First-principles data

Compound	System	Theory	Remark	Result
amorphous Si3N4 with 4.3 NH2 and 4.3 NH per nm²	reaction N-H* + HfCp2Me2 → N-Hf(C5H5)2Me* + CH4 (HfCp2Me2 = bis(cyclopentadienyl)dimethylhafnium) at a full inhibitor layer of acetylacetone (enol) (bound by Hacac + NH2* → C5H7O2* + NH3; 3.4 per nm²), 1.16 nm² cell	ωB97M-V//r2SCAN+rVV10	not checked against measurements; from a constrained structure, not a true saddle; its edge-sharing tetrahedra may be unusually reactive; one patch of a glass that a learned potential made; the slab has a lower form	transition-state level, with the zero of energy at the separated reactants 7.31 eV; barrier height measured from the adsorbed state 8.16 eV; ΔETS = ETS(with inhibitor) − ETS(without inhibitor), best site on each surface 7.18 eV
O vacancy holding two H in amorphous In-Ga-Zn oxide (In:Ga:Zn = 2:3:1)	-	DD-PBE0	a learned potential made the glass; not checked against measurements	standard deviation across sites of the minimum single-step activation energy for 2 M–H → M–H + OH (M = metal, q = 0) 0.63 eV
Zr-doped Σ17(410)[001] symmetric tilt grain boundary in fcc Cu	one solute atom per 0.79 nm²	RPBE	the same calculation in r2SCAN missed its lab check	segregation energy at the preferred site with respect to the substitutional position in bulk Cu (negative = exothermic) -1.45 eV
CH3C(O)CCHC(CCH)CH(CH)CH2 adsorbed on the Ru(10-15) surface	-	RPBE//rev-vdW-DF2	the same calculation in rev-vdW-DF2 missed its lab check	formation energy relative to CH4(g), H2O(g) and H2(g) 12.45 eV
a-InGaZnO4 model prepared by cooling at 270 K/ps	O atom (bonded to 1 Ga and 2 Zn; to 1 In, 1 Ga and 1 Zn without the defect; 3.63 Å from the defect) at interstitial H (charge -1; as a hydroxyl; nearest metals Zn at 2.5 Å, Ga at 2.8 Å, In at 2.9 Å, Zn at 3.0 Å and Ga at 3.1 Å)	DFT-r2SCAN	not checked against measurements; a learned potential made the glass; metals trap two of the electrons, and in HSE06 such forms are almost never as stable as charge +1; includes a lasting rearrangement of the glass; without the cell's charged background, about 0.2 eV higher per unit of positive charge; with the core hole its sign may differ	O 1s binding energy shift without final-state effects, relative to the O average in the defect-free film -0.82 eV; O 1s binding energy shift in the initial-state approximation, relative to the same atom without the defect -0.88 eV
α-cristobalite SiO2(101) with 4.9 Si-H per nm²	reaction Ru(tmm)(CO)3 → Ru(tmm)(CO)2* + CO (Ru(tmm)(CO)3 = tricarbonyl(trimethylenemethane)ruthenium), 1.63 nm² cell, gas at 10 Pa	transition-state theory on HSE06-D3(BJ)//r2SCAN+rVV10	r2SCAN+rVV10 missed its lab check on sticking probabilities; a higher saddle may lie on the way	kB T² d ln k/dT for the reaction from the adsorbed state at 250 °C 1.86 eV; log10 k_fwd (k_fwd in s⁻¹, adsorbed reactant) at 250 °C -4.1; lg of the reactive collision probability at the surface at 250 °C -17.3
hydroxylated (111) surface of bixbyite-type In2O3, bearing 3.4 bridging OH groups per square nanometre	reaction O-H* + SnMe4 → O-SnMe3* + CH4 (first ligand exchange), 1.78 nm² cell	rev-vdW-DF2//r2SCAN+rVV10	not checked against measurements	adsorption energy before reaction (negative if bound) -0.56 eV; reaction energy ΔE, separated reactants → separated products -0.67 eV; E_rxn at the most stable site found (separated products vs. separated reactants) -1.14 eV; reaction energy from separated reactants to adsorbed products, before desorption -0.85 eV; E_des (product) 0.18 eV
gas-phase reaction MoO2Br2 + Si(OCH3)(OSiH3)3 → MoO2(OSi(OSiH3)3)Br + CH3Br	second reactant: a molecular model of a methoxy group; surface modeled: silica	PBE0-D3(BJ)//ωB97X-D3(BJ)	not checked against measurements	ΔH‡ (298 K, singlet path, vs. separated reactants) 187.8 kJ/mol